## S (sulfur) (space group P3₂21, trigonal)
HSEsol results
calculated direct gap E_g,dir: 3.112 eV